Calculated properties

* YScN2 (C2/m): DFT (PBEsol) (remark: without LO-TO splitting) top zone-centre optical mode 606 cm⁻¹
* Ta6NbCo6 (R-3m): DFT (PBEsol) (remark: without LO-TO splitting) top zone-centre optical mode 321 cm⁻¹
* CaCuAl (Pnma): DFT (PBEsol) (remark: without LO-TO splitting) top zone-centre optical mode 268 cm⁻¹
* BaTeI (Immm): SevenNet-0 (machine-learned potential) (remark: without LO-TO splitting) top zone-centre optical mode 156 cm⁻¹
* MnFe2Co (P-6m2): SevenNet-l3i5 (machine-learned potential) (remark: without LO-TO splitting) top zone-centre optical mode 219 cm⁻¹
* GaAl2P2Sb (Cm): DFT (PBEsol) (remark: without LO-TO splitting) top zone-centre optical mode 434 cm⁻¹
* In3Al2PAs4 (Imm2): SevenNet-0 (machine-learned potential) (remark: without LO-TO splitting) top zone-centre optical mode 351 cm⁻¹
* Ba2AuP (R-3m): DFT (PBEsol) (remark: without LO-TO splitting) top zone-centre optical mode 192 cm⁻¹
* Ti5WMn4 (P4/mmm): DFT (PBEsol) (remark: without LO-TO splitting) top zone-centre optical mode 332 cm⁻¹
* BaTlSb (P63mc): PET-OMat-S (machine-learned potential) (remark: without LO-TO splitting) top zone-centre optical mode 121 cm⁻¹
* MgCd4Se5 (I-4): DFT (PBEsol) (remark: without LO-TO splitting) top zone-centre optical mode 272 cm⁻¹
* BeZn2SeTe2 (P3m1): DFT (PBEsol) (remark: without LO-TO splitting) top zone-centre optical mode 510 cm⁻¹
* Co3Pt2Al (P4/mmm): DFT (PBEsol) (remark: without LO-TO splitting) top zone-centre optical mode 328 cm⁻¹
* CaAg2S2 (P-3m1): SevenNet-0 (machine-learned potential) (remark: without LO-TO splitting) top zone-centre optical mode 252 cm⁻¹
* TiNb2Mo6 (P-1): SevenNet-l3i5 (machine-learned potential) (remark: without LO-TO splitting) top zone-centre optical mode 239 cm⁻¹
* Sr2Ag2In (C2/c): DFT (PBEsol) (remark: without LO-TO splitting) top zone-centre optical mode 139 cm⁻¹